DFT results

* hafnium tin carbide MAX phase [P6_3/mmc]: r2SCAN Drude plasma frequency calculated with r2SCAN 5.29 eV, 300 K resistivity of 8-nm-wide square nanowires calculated with the r²SCAN functional 24.3 uOhm cm, r2SCAN electron-phonon resistivity at 77 K in the Ziman approximation 2.51 uOhm cm, Drude relaxation time at 300 K (r2SCAN) 11.3 fs, r2SCAN phonon-limited TCR at 300 K 0.380 % per K, ρ_max/ρ_min over crystal directions in r2SCAN 2.09